Calculated properties

WMoO6, sheet, +1.5% biaxial strain in its plane
functional: PBE
remark: doubtful
vacuum work function: 7.89 eV

GeIn₂Te₄, free-standing 2D crystal, +0.75% biaxial strain in its plane
functional: LDA
vacuum work function: 5.41 eV

ordered Hf₀.₅Zr₀.₅SeTe, free-standing 2D crystal, +3% biaxial strain in its plane
functional: PBE
vacuum work function: 4.81 eV

TaS2, sheet
functional: LDA
vacuum work function: 5.28 eV

FeNiPBr, free-standing 2D crystal, +1.6% uniaxial strain in its plane, at right angles to a shortest lattice vector
functional: PBEsol
remark: doubtful
vacuum work function: 4.77 eV

TiSnS₂Se₂, free-standing 2D crystal
functional: LDA
remark: doubtful
vacuum work function: 6.21 eV

ordered AuGaS₁.₅Te₀.₅, free-standing 2D crystal
functional: PBEsol
remark: doubtful
vacuum work function: 5.39 eV

niobium disulfide, free-standing 2D crystal, -3% biaxial strain in its plane
functional: PBEsol
vacuum work function: 5.34 eV